First-principles data

Mn₃FeSi₄ (manganese iron silicide) (R3, no. 146), (0001) surface by r2SCAN → γ_surf 2.1 J/m^2
Y-Ni-Pb compound Y₁₂Ni₆Pb (Im3̄, no. 204), (100) surface, spin-unpolarized by PBEsol → γ_surf 1.3 J/m^2
CF-type monocalcium aluminate (100) surface by r2SCAN → γ_surf 1.4 J/m^2
Ta-W-Os compound Ta₂WOs (Fm3̄m, no. 225), (110) surface by r2SCAN → γ_surf 3.3 J/m^2